{"formula": "O-precovered Mo(110) (θ_O = 0.5 ML, 2×1, threefold hollows) after F adsorption to a coverage of 3.6 nm⁻²", "case": "reaction HF(g) → F(surface) + 1/2 H2(g), 1.12 nm² slab cell", "xc": "r2SCAN+rVV10", "remark": "this method missed its lab check", "mean reaction energy between zero coverage and this coverage [eV]": -1.28}
{"formula": "α-cristobalite SiO2(101) with 4.9 single silanols per nm², in which 1.2 OH per nm² have been replaced by F", "case": "1.63 nm² slab cell", "xc": "r2SCAN+rVV10", "q_F from Bader charge analysis, averaged over added F with 1 Si in the first coordination shell [e]": -0.86, "d(F-Si), mean for added F bonded to 1 Si [Å]": 1.576}